Calculated properties

We ran r2SCAN+rVV10 on amorphous Si–N–H (68 at.% Si, 12 at.% N and 20 at.% H, density 2.154 g/cm³) (remark: a learned potential made the glass) and found that its elastic modulus (E) is 93.4 GPa, its average coordination number is 3.84, its average nearest-neighbor bond length is 2.212 Å, its formation energy is -0.0276 eV per atom and its pressure is 0.12 GPa.